rhodium silicide Rh4Si5 (P21/m) by r2SCAN => E_f -0.76 eV per atom